{"compound": "ordered MgZr0.5Ti0.5N2", "space_group": "P2/m, monoclinic", "system": "carbon at the nitrogen position (next to 3 Mg, 1 Ti and 2 Zr), sublattice concentration 1/16", "method": "PBEsol", "energy of substitution [eV]": 4.0}
{"compound": "TaMoSSe3", "space_group": "P3m1, trigonal", "system": "phosphorus at the sulfur position (next to 3 Mo), sublattice concentration 1/6", "method": "r2SCAN+D3(BJ)", "energy of substitution [eV]": 1.7}
{"compound": "Cu2CdGeTe4", "space_group": "I-42m, tetragonal", "system": "silver at the copper position, sublattice concentration 1/8", "method": "SOGGA", "energy of substitution [eV]": 0.1}
{"compound": "ordered LaPd2Sn1.5Ge0.5", "space_group": "C222, orthorhombic", "system": "zinc at the tin position (4-fold site), sublattice concentration 1/9", "method": "HSE06", "energy of substitution [eV]": 0.2}
{"compound": "NbVO5", "space_group": "Pnma, orthorhombic", "system": "sulfur at the oxygen position (site 4 of 4), sublattice concentration 1/20", "method": "PBEsol", "energy of substitution [eV]": 3.0}
{"compound": "ScAsTe", "space_group": "P4/nmm", "system": "P substituting for As, 1 in 8", "method": "optB86b-vdW", "remark": "doubtful: it includes the strain energy of another functional's geometry", "energy of substitution [eV]": 0.1}
{"compound": "CsAcS2", "space_group": "R-3m", "system": "As substituting for S, 1 in 14", "method": "PBEsol", "energy of substitution [eV]": 3.3}
{"compound": "Sn2Si5Ge7", "space_group": "P1, triclinic", "system": "arsenic at the germanium position (site 2 of 7), sublattice concentration 1/14", "method": "MACE-MPA-0 (machine-learned potential)", "energy of substitution [eV]": -0.1}
{"compound": "HfCo4Ag", "space_group": "F-43m, cubic", "system": "aluminum at the cobalt position, sublattice concentration 1/16", "method": "PBEsol", "energy of substitution [eV]": -0.9}
{"compound": "Nb2AlC MAX phase", "space_group": "P63/mmc", "system": "Be substituting for Al, 1 in 8", "method": "PET-OMat-S (machine-learned potential)", "energy of substitution [eV]": 1.3}
{"compound": "Hf2TiInC", "space_group": "P2/m", "system": "Pb substituting for In, 1 in 6", "method": "r2SCAN", "energy of substitution [eV]": 0.7}
{"compound": "Sr2Pd5Au5", "space_group": "Pmmm, orthorhombic", "system": "barium at the strontium position (next to 6 Au and 12 Pd), sublattice concentration 1/4", "method": "r2SCAN+SOC", "remark": "doubtful: it includes the strain energy of another functional's geometry", "energy of substitution [eV]": 0.0}
{"compound": "ordered Cd0.4Zn0.6O", "space_group": "Imm2, orthorhombic", "system": "copper at the zinc position (site 1 of 2), sublattice concentration 1/9", "method": "LDA", "remark": "doubtful: it includes the strain energy of another functional's geometry", "energy of substitution [eV]": 2.8}
{"compound": "ordered In0.5Ga0.5P", "space_group": "P-4m2, tetragonal", "system": "aluminum at the gallium position (site 3 of 3), sublattice concentration 1/8", "method": "PBEsol", "energy of substitution [eV]": -0.3}
{"compound": "LaRuSbO6", "space_group": "P312, trigonal", "system": "chromium at the ruthenium position, sublattice concentration 1/6", "method": "r2SCAN", "energy of substitution [eV]": -3.7}
{"compound": "ScIn5N6", "space_group": "P31m, trigonal", "system": "arsenic at the nitrogen position (site 2 of 3), sublattice concentration 1/18", "method": "r2SCAN", "energy of substitution [eV]": 1.4}